r2SCAN meta-GGA predicts that intermetallic Sr6Ca7 [R-3m, no. 166] has a shear modulus of 5 GPa and a Young's modulus of 14 GPa.
r2SCAN meta-GGA predicts that intermetallic La3PdCu3 [Cmcm, no. 63] has a net moment of 0.00 μB per atom.
the study of doping limits (r²SCAN+rVV10, against HSE06's band edges) gives ordered Mg0.5Zn0.5S [Pna21, no. 33] a p-type doping limit above the valence-band top of 0.09 eV and a n-type doping limit below the conduction-band bottom of 0.362 eV.
r2SCAN meta-GGA gives La3SiO2N3 [Fmm2, no. 42] an energy of formation of -2.34 eV per atom.
r2SCAN meta-GGA predicts that a (20-1)-oriented surface of Ti5Te8 (titanium telluride) [C2/m, no. 12] has a work function of 4.16 eV.
r2SCAN meta-GGA predicts that Lu2Fe2P2N [C2/m, no. 12] has a bulk modulus of 113 GPa.
band alignment in G0W0 (on r²SCAN's bands) gives NaPb2IO6 (100) [P21/c, no. 14] an ionisation energy by G0W0 at the most stable face of 6.13 eV and an electron affinity by G0W0 at the most stable face of 1.23 eV.
r2SCAN meta-GGA predicts that Cu16FeGa15Se24S8 [P1] has a density of 5.29 g/cm³, an energy above competing phases of 8 meV/atom, a cohesive energy of 3.62 eV/atom and a states at Fermi level of 0.00 per eV per atom.
r²SCAN+rVV10 predicts that a neutral vacant Cu site (VCu) in YCuTe2 (yttrium copper telluride) [P2/m, no. 10] has a change of the net moment by a vacancy of 0.00 μB.
BEEF-vdW, on RPBE's structures predicts that the (110) surface of Heusler Co2TiSn [Fm-3m] has an adsorption energy of H by BEEF-vdW of -0.68 eV, an adsorption energy of N by BEEF-vdW of -1.42 eV and an adsorption energy of H less that of N by BEEF-vdW of 0.74 eV.
r²SCAN+rVV10 gives Ti7MoN8 (titanium molybdenum nitride) [Fm-3m, no. 225] a net moment of 0.00 μB per atom.
an optimally tuned hybrid (PBE-based, with a spin-orbit correction) predicts that Tl2Cu2Zr3Se8 [C2/m] has a calculated excess of the least direct gap over the band gap, by the optimally tuned hybrid of 0.11 eV.